Simulation summary

Ba4Sr2AlGaO2 (space group I4/mmm) was studied in HISS (remark: doubtful: the cell and its end members may not have kept one structure), where its enthalpy of mixing ΔH_mix from the P4/mmm end members Ba2SrAlO and Ba2SrGaO equals 0.190 meV atom⁻¹.